r2SCAN predicts that Ag2ScNpO6 (P21/c) has a mean atoms-in-molecules (AIM) basin volume for Ag of 16.9 Å3, a mean atoms-in-molecules (AIM) basin volume for Sc of 8.3 Å3, a mean atoms-in-molecules (AIM) basin volume for Np of 12.9 Å3 and a mean atoms-in-molecules (AIM) basin volume for O of 12.3 Å3.
r²SCAN+rVV10 gives RbKTl₂I₈ (No. 82) a mean atoms-in-molecules (AIM) basin volume for Rb of 28.9 Å3, a mean atoms-in-molecules (AIM) basin volume for K of 22.9 Å3, a mean atoms-in-molecules (AIM) basin volume for Tl of 25.3 Å3 and a mean atoms-in-molecules (AIM) basin volume for I of 52.7 Å3.
r2SCAN predicts that Cu₃Ag₂Au₃ (No. 71) has a mean atoms-in-molecules (AIM) basin volume for Cu of 11.5 Å3, a mean atoms-in-molecules (AIM) basin volume for Ag of 15.8 Å3 and a mean atoms-in-molecules (AIM) basin volume for Au of 18.6 Å3.
r2SCAN predicts that Sc₄ZrCo (No. 12) has a mean atoms-in-molecules (AIM) basin volume for Sc of 15.3 Å3, a mean atoms-in-molecules (AIM) basin volume for Zr of 38.4 Å3 and a mean atoms-in-molecules (AIM) basin volume for Co of 29.1 Å3.